formula	space group	case	functional	remark	result
SrBaO4	C2/m	-	r2SCAN	-	mean bond length between the Ba site and its 8 nearest neighbours 2.744 Å
Cd$_4$Hg$_2$Se$_2$TeS$_3$	C2, No. 5	under an applied pressure of 4 GPa	HSE06	-	theoretical E$_g$^dir 1.220 eV
Cd2Al2O5	Ima2	-	PBEsol	doubtful	m$_h$* (harmonic average over directions) 2.258 mₑ
AgHgInS3	Cm	-	HSE06	-	theoretical band gap 0.85 eV
MgZnS2	R3m	-	PET-OMAD-S+D3(BJ) (machine-learned potential)	-	κ$_l$,avg (300 K) 15.27 W m-1 K-1; κ$_L$ (⊥ c, 300 K) 16.76 W m-1 K-1; lattice contribution to the c-axis thermal conductivity at 300 K 12.30 W m-1 K-1; average κ$_L$ at 300 K (isotopically pure) 15.93 W m-1 K-1
In2TiF6	C2/m	+1.5% shear strain between [001] and [010]	PBEsol	without LO-TO splitting	top zone-centre optical mode 574 cm-1
ordered CdBeS$_{1.5}$Se$_{0.5}$	R3m, No. 160	-	MACE-MPA-0 (machine-learned potential)	-	volume per atom 20.9 Å³/atom
Y3Pt2CuAl3	P-62m	-	r2SCAN	-	electrical resistivity at 300 K 25.9 μΩ-cm
Y$_3$OsZn$_2$	P4/mmm, No. 123	-	PET-OMat-S (machine-learned potential)	-	bulk modulus B 71 GPa
LiRuBr6	R-3	-	r2SCAN	not the ground state	lowest zone-centre optic mode frequency (negative when imaginary) 58.44 cm-1
Ti$_6$Al$_3$C$_2$N	Cm, No. 8	-	HSE06	-	theoretical band gap 0.00 eV
Ta$_2$NbSi	Ama2, No. 40	-	OFR2	-	theoretical band gap 0.00 eV